| formula | space group | system | functional | remark | result |
|---|---|---|---|---|---|
| Rh4Fe | I4/mmm | - | HSEsol | not the ground state | calculated band-gap energy 0.00 eV |
| CdNa2STe | P3m1 | (11-20)-oriented surface, 11.4 Å thin film | LDA | - | calculated band-gap energy 1.48 eV |
| Au2In3Sb3P2 | C2/m | - | TM | doubtful: it includes the strain energy of another functional's geometry | formation energy per atom 0.05 eV atom⁻¹ |
| SrTe2 | I4/mcm | (100)-oriented surface, 10.4 Å thin film | r²SCAN+SOC | - | electron affinity χ 3.64 eV |
| InIrO4 | I41md | neutral indium vacancy defect, cell size N_atoms = 24 | TM | - | DOS near E_F (about ±0.4 eV) 0.617 states/eV per atom |
| NiK2F6 | Fm-3m | (110)-oriented surface, 11.4 Å thin film | HSE06 | - | calculated band-gap energy 4.47 eV |
| BaSi2 | P4332 | Bi substituting for Si, 1 in 32 | r²SCAN+rVV10 | doubtful: the moment doesn't fit the electron count, so bands are partly filled on this k-mesh | total spin magnetic moment of the cell 0.750 μB; maximum local spin moment 0.049 μB |
| BiPbO2Cl | Cmcm | (110)-oriented surface, 5.1 Å thin film | r2SCAN | - | specific surface energy 0.38 J/m^2 |
| InTlCl6 | C2 | - | PET-OMat-S+D3(BJ) (machine-learned potential) | - | formation energy per atom -1.19 eV atom⁻¹ |
| Y2Ni2Sn | - | (010) film, about 11 Å thick, with Pd for the outermost Ni | HISS | - | calculated band-gap energy 0.00 eV |
| BiGa3 | P63/mmc | (0001)-oriented surface, 11.5 Å thin film | PBEsol | - | specific surface energy 0.53 J/m^2 |
| VHf2C3 | P-3m1 | (10-10)-oriented surface, 5.5 Å thin film | LDA | doubtful: it includes the strain energy of another functional's geometry | specific surface energy 3.42 J/m^2 |